{"compound": "methylated a-SiO₂ slab modeling SiOCH, bearing 2.8 Si-CH₃ groups and 1.4 OH groups per nm²", "system": "tetraisopropoxohafnium adsorbed, supercell area of 1.45 nm²", "method": "transition-state theory on HSE06-D3(BJ)//r2SCAN+rVV10", "remark": "not checked against measurements; one patch of a glass that a learned potential made; the slab may have a lower form", "Arrhenius Ea for molecular desorption at 250 °C [eV]": 1.35, "log10 of the molecular desorption rate constant in s⁻¹ at 150 °C": 5.9, "log10 of the molecular desorption rate constant in s⁻¹ at 250 °C": 9.0, "log10 of the molecular desorption rate constant in s⁻¹ at 350 °C": 11.0, "log10 of the molecular desorption rate constant in s⁻¹ at 450 °C": 12.5}